When AlB3N3P (Pmm2, #25) is calculated with r2SCAN+D3(BJ), the volume is 11 Å³ per atom.

When AlInZn3O6 (R3m, #160) is calculated with GGA-PBEsol, the formation energy is -1.9 eV per atom.